Simulation summary

Ir2La3 (R-3), point defect Hf(La) (14-fold site), 1 of 18 replaced | optB88-vdW (remark: doubtful: it includes the strain energy of another functional's geometry) | substitution energy: 0.09 eV